Si, substitutional Fe dopant, charge +1, spin 3/2, about Cs symmetry, nucleus: Si with 4 Si at 2.36 to 2.37 Å, 5.98 Å from the atom with the most spin, mean of 2 alike / PBEsol on HSE06 geometries (remark: not fully relaxed; another electronic state than HSE06's; may be spin-contaminated; not a gapped ground state in this method; sensitive to the k-mesh) / net spin on the atom (in its Voronoi cell): -0.004 electrons
4H-SiC, interstitial F neighboring a N-on-C substitution, 4H polytype, charge +1, spin 1/2, on the quasi-cubic site of C, about Cs symmetry, nucleus: C with 4 Si at 1.87 to 1.89 Å, 4.31 Å from the atom with the most spin / r2SCAN on HSE06 geometries (remark: this charge is never the stable one) / net spin on the atom (in its Voronoi cell): 0.003 electrons
monoclinic HfO2 [P21/c, #14], Zr-on-Hf substitution, charge -1, spin 1/2, about C1 symmetry, nucleus: Hf with 7 O at 2.04 to 2.26 Å, 3.41 Å from the atom with the most spin / DD-PBE0 on HSE06 geometries / net spin on the atom (in its Voronoi cell): 0.005 electrons